Calculations on the reaction CNH2* → CNH* + H* on N-terminated ε-TaN(10-11) with harmonic transition-state theory on r2SCAN+rVV10//rev-vdW-DF2 (remark: the same calculation in rev-vdW-DF2 missed its lab check on barriers) yield a base-10 logarithm of the forward reaction rate constant in s⁻¹ at 200 °C of 2.5, a base-10 logarithm of the forward reaction rate constant in s⁻¹ at 300 °C of 4.3, a base-10 logarithm of the forward reaction rate constant in s⁻¹ at 400 °C of 5.6 and a log10 of the site-normalized backward rate constant in s⁻¹ at unit coverages, 300 °C of -4.5.

Calculations on the bimolecular gas-phase exchange MoO2Br2 + Zn(C2H5)2 → MoO2(C2H5)Br + Zn(C2H5)Br with transition-state theory with Eckart tunneling on ωB97M-V//ωB97X-D3(BJ) (remark: not checked against measurements) yield a log10 k at 100 °C (high-pressure limit, k in cm³ molecule⁻¹ s⁻¹) of -17.1, a log10 k at 200 °C (high-pressure limit, k in cm³ molecule⁻¹ s⁻¹) of -16.9, a log10 k at 300 °C (high-pressure limit, k in cm³ molecule⁻¹ s⁻¹) of -16.8 and a log10 k at 400 °C (high-pressure limit, k in cm³ molecule⁻¹ s⁻¹) of -16.6.

Calculations on W(C2H4)_ads → W_ads + C2H4_ads on tungsten (110) with harmonic transition-state theory on r2SCAN+rVV10//rev-vdW-DF2 (remark: the same calculation in rev-vdW-DF2 missed its lab check on barriers) yield a base-10 logarithm of the forward reaction rate constant in s⁻¹ at 200 °C of 8.2, a base-10 logarithm of the forward reaction rate constant in s⁻¹ at 300 °C of 9.1, a base-10 logarithm of the forward reaction rate constant in s⁻¹ at 400 °C of 9.7 and a log10 of the site-normalized backward rate constant in s⁻¹ at unit coverages, 300 °C of 7.1.

Calculations on a surface Ru atom (bonded to O and 9 Ru, and to C of the adsorbate; 1.1 Å below the adsorbate-free surface's top heavy atom) beside reacted CF2 (split into CF (on Ru) and F (on Ru)) on (0001) face of ruthenium with 25% of its hcp hollows filled by oxygen in a 2×2 superstructure (coverage = 0.99/nm2) with r2SCAN on r2SCAN+rVV10 geometries (remark: other products may be lower) yield a ground-state QTAIM charge of Ru of 0.33 e and a Bader charge on Ru in the core-hole state, including the charge of the hole of -0.01 e.

Calculations on vanadium on a lattice site in fcc cobalt with RPBE yield an on-site magnetic moment of the solute of -1.2 μB and a defect-induced change in total magnetic moment of -4.9 μB.

Calculations on the gas-phase dissociation AlMe(NH2) → AlMe + NH2 with CCSD(T)//ωB97X-D3(BJ) (remark: not checked against measurements) yield a D_0 of 2.95 eV.

With PBEsol + Boltzmann transport with a constant mean free path, we obtain for SnHgCa [P6_3mc] (relaxed using the r2SCAN functional) (remark: not checked against measurements) a Δρ⊥/ρ0 (orbital, averaged over three axes, Bλ = 100 T·nm) of 4.8 %, a Δρ⊥/ρ0 (orbital, averaged over three axes, Bλ = 1000 T·nm) of 140 %, a longitudinal orbital magnetoresistance Δρ/ρ at Bℓ = 100 T nm, averaged over three axes of 1.6 % and a longitudinal orbital magnetoresistance Δρ/ρ at Bℓ = 1000 T nm, averaged over three axes of 18 %.

With HSE06 on r2SCAN geometries, we obtain for Bi-doped SiGe (F-43m, 6.25% of Ge sites substituted, 1.5×10²¹ cm⁻³) (non-SOC calculation, ordered alloy host at its undoped r2SCAN lattice constants, periodic neutral impurity array) (remark: not checked against measurements) a L-valley energy relative to the conduction band minimum in the undoped host of 0.426 eV and a dopant-induced change in the L-valley offset from the conduction band edge of 0.072 eV.

Calculations on polar orthorhombic (Pca21) Hf0.5Zr0.5O2 with Mg on 3.12% of the cation sites and compensating vacancies on 1.56% of the O sites ((111) film at -2% biaxial strain, one quasi-random Zr16Hf15MgO63 cell, uniform polarization reversal through the tetragonal structure) with r2SCAN (remark: the same calculation in r2SCAN+rVV10 missed its lab check; the tetragonal structure is distorted; real films switch at far lower fields) yield an intrinsic switching field from the maximum slope of the energy path, forward of 11.3 MV/cm and an intrinsic coercive field for backward switching, from the steepest slope of the energy path of 8.0 MV/cm.

Calculations on an O atom (bonded to 4 In; 3.29 Å from the defect) at an O vacancy holding two H (charge +2; as one H on metal and a hydroxyl; the missing O was bonded to 3 In; nearest metals In at 1.8 Å, In at 2.3 Å, In at 2.3 Å, In at 3.2 Å and In at 3.6 Å) in a-In–Ga–Zn–O with cation ratio In:Ga:Zn = 10:1:1 with LAK on r2SCAN geometries (remark: such values missed their lab check; a learned potential made the glass) yield a ¹⁷O NMR quadrupolar coupling parameter C_Q of 2.45 MHz.

Calculations on the aqueous cleavage of the Ge-Ge bond of Ge(GeH3)F2-GeH3 (a cluster model of germanium) by HF2⁻ (3 further explicit waters, etchant at 1 mol/L, associative path) with LC-ωPBE-D3(BJ)/SMD//B3LYP-D4 (remark: this method missed its lab check; no saddle was found, so a constrained structure stands in for it) yield a ΔG‡(TS1) vs. separated reactants (Ge–F formation + H transfer, 25 °C) of 40.4 kJ mol⁻¹.

With rev-vdW-DF2, we obtain for SiMe3(OMe) adsorbed on bare β-Mo2N(001) (adsorbed as the whole molecule, 0.69 per square nanometre) (remark: the same calculation in r2SCAN+rVV10 missed its lab check; the surface is metastable, as it has a lower form) an adsorbate binding energy Eb (more negative = stronger binding) of -1.09 eV.

With r2SCAN with HSE06 band edges + a polaron self-interaction correction, we obtain for Ca_Al in wurtzite aluminum nitride [P6_3mc] (remark: such peaks were too low in GaN; this method missed its lab check on levels) a photoluminescence peak energy for radiative recombination of a conduction-band electron with the defect in charge state 0 of 3.43 eV.

With HSE06, we obtain for Ti_i in zinc-blende gallium arsenide [F-43m] (remark: a lower state may be missing; spin-orbit coupling matters here, and is left out; less sure for a partly filled d or f shell; this method missed its lab check) a transition level ε(+1/+2) measured from the VBM of 0.56 eV and a transition level ε(+1/+2) measured down from the CBM of 0.80 eV.

Calculations on Y_Ti in tetragonal barium titanate with r2SCAN with HSE06 band edges + a polaron self-interaction correction (remark: the perfect host is probably unstable at 0 K; such peaks were too low in GaN; this method missed its lab check on levels) yield a photoluminescence peak energy for radiative recombination of a conduction-band electron with the defect in charge state 0 of 2.12 eV.

Calculations on a Ga atom (bonded to 4 O; 3.80 Å from the defect) at an O vacancy holding one H (charge -1; as H on metal; the missing O was bonded to 1 In, 2 Ga and 1 Zn; nearest metals Zn at 1.5 Å, Ga at 1.8 Å, Ga at 2.1 Å, Zn at 2.6 Å and In at 3.6 Å) in a-In–Ga–Zn–O with cation ratio In:Ga:Zn = 2:3:1 with HSE06 on r2SCAN geometries (remark: such values missed their lab check; a learned potential made the glass; metals trap two of the electrons, and in HSE06 such forms are almost never as stable as charge +1) yield a C_Q(⁷¹Ga) of 17.7 MHz.